{"formula": "La2Ta3O8S2", "sg": "Pnnm", "xc": "r2SCAN", "elastic constant C11 [GPa]": 285, "elastic constant C12 [GPa]": 94.0, "elastic constant C13 [GPa]": 84.4, "elastic constant C22 [GPa]": 179, "elastic constant C23 [GPa]": 116, "elastic constant C33 [GPa]": 335}
{"formula": "Sr2SnBiAs", "sg": "P21/m", "xc": "r2SCAN+rVV10", "formation energy [eV per atom]": -0.90}
{"formula": "UAg2Y2Se6", "sg": "P-1, #2", "xc": "r2SCAN+rVV10", "4p orbital population per Se atom (occupied states)": 4.6, "selenium 4p band centre (filled states only, valence band top at zero) [eV]": -2.65}
{"formula": "In4AuPd15", "sg": "P4/mmm, #123", "xc": "r2SCAN", "bare Drude plasma energy [eV]": 4.25, "lowest bare plasma energy over all polarisations [eV]": 3.82, "quasi-static Q_LSPR (−ε1/ε2) at 633 nm": 0.28, "total solar absorptance of an opaque surface [%]": 34, "T_vis of a 10 nm film [%]": 23, "width of the hyperbolic region [eV]": 0.00}
{"formula": "NiTi3S6", "sg": "P-31c", "xc": "r2SCAN", "d ln μ/d ln V of the magnetic moment μ": 4.09, "bulk modulus (K) [GPa]": 68.0}
{"formula": "LaScP2O8", "sg": "P-3m1, #164", "xc": "r2SCAN", "m*_DOS (electrons) [mₑ]": 2.9, "conduction band effective density of states Nc at 300 K [per cm³]": 1.2e+20, "energy difference between the first and second conduction bands [eV]": 0.26, "effective mass (holes) [mₑ]": 2.2, "density of states effective mass of holes [mₑ]": 3.5, "hole effective density of states (Nv) at 300 K [per cm³]": 1.6e+20}
{"formula": "Rb2Cu3RhF12", "sg": "R-3m", "xc": "r2SCAN+U", "net magnetization [μ_B/atom]": 0.00}
{"formula": "Hf5Ga2N3", "sg": "R-3m, #166", "xc": "r2SCAN", "reflectivity at 450 nm [%]": 56, "reflectivity at 550 nm [%]": 60, "reflectivity at 633 nm [%]": 55, "reflectivity at 650 nm [%]": 55}
{"formula": "NaRaYB2O6", "sg": "R-3, #148", "xc": "r2SCAN shifted to the HSE06 gap", "threshold energy for direct absorption of 1 per micrometer [eV]": 6.21, "calculated excess of the optical onset over the energy gap [eV]": 0.97, "threshold energy for direct absorption of 10 per micrometer [eV]": 7.25, "linear absorption coefficient (direct transitions, 589 nm) [per μm]": 0.00, "ideal solar cell efficiency for a 0.5 μm thick absorber with direct absorption only [%]": 0.0}
{"formula": "AuPd4Ca2Sb3", "sg": "P-4m2, #115", "xc": "r2SCAN", "5p orbital population per Sb atom (occupied states)": 3.8, "DOS-weighted average of E − EF over occupied Sb 5p states [eV]": -3.41}
{"formula": "Sc3InO2", "sg": "Pmmn", "xc": "r2SCAN", "reflectivity at 450 nm [%]": 51, "reflectivity at 550 nm [%]": 51, "reflectivity at 633 nm [%]": 46, "reflectivity at 650 nm [%]": 46}
{"formula": "Ir12VHf3", "sg": "P4/mmm, #123", "xc": "r2SCAN", "5d orbital population per Hf atom (occupied states)": 3.1, "DOS-weighted average of E − EF over occupied Hf 5d states [eV]": -3.38, "3d orbital population per V atom (occupied states)": 3.8, "DOS-weighted average of E − EF over occupied V 3d states [eV]": -2.50, "5d orbital population per Ir atom (occupied states)": 7.9, "DOS-weighted average of E − EF over occupied Ir 5d states [eV]": -3.23}
{"formula": "CoCa2PoO6", "sg": "P21/c, #14", "xc": "HSE06", "magnitude of the largest Co magnetic moment within atomic spheres [μ_B]": 2.61}
{"formula": "TiThCeN4", "sg": "Cmcm, #63", "xc": "r2SCAN", "principal EFG component Vzz at the Th site [×10²¹ V/m²]": -39.8, "η of the EFG at Th": 0.03, "Th quadrupolar coupling constant CQ (absolute value) [MHz]": 2992, "position of the highest-frequency peak in the thorium NQR spectrum [MHz]": 897, "principal EFG component Vzz at the Ti site [×10²¹ V/m²]": 8.80, "η of the EFG at Ti": 0.01}
{"formula": "IrBaSb2", "sg": "Cmcm, #63", "xc": "r2SCAN+rVV10", "volume-specific absorption cross-section σ_abs/V of a small sphere in H₂O (400–700 nm) [μm²/μm³]": 18, "volume-specific absorption cross-section σ_abs/V of a small sphere in H₂O (700–1350 nm) [μm²/μm³]": 9.4}
{"formula": "CrB-type GaLa", "sg": "Cmcm, #63", "xc": "r2SCAN", "ρ × λ (worst axis) [×10⁻¹⁶ Ω m²]": 40.6, "transport spin polarisation [%]": 16}